Computed values

| Formula | Space group | Case | Functional | Remark | Effective activation energy for Co vacancy-mediated diffusion at 300 °C (formation + migration) [eV] | Effective activation energy for Si vacancy-mediated diffusion at 300 °C (formation + migration) [eV] | Q_eff (300 °C, Si antisite-vacancy pair, formation + migration) [eV] | Q_eff for diffusion via divacancies at 300 °C, E_f + E_m [eV] | Effective activation energy for diffusion via the Co interstitial at 300 °C (formation + migration) [eV] | Effective activation energy for diffusion via the Si interstitial at 300 °C (formation + migration) [eV] |
|---|---|---|---|---|---|---|---|---|---|---|
| CoSi2 | Fm-3m | 0.2 at.% excess Co | r²SCAN + dilute-defect thermodynamics | this method missed its lab check on diffusion in compounds | 4.05 | 4.02 | 5.30 | 4.32 | 2.65 | 4.65 |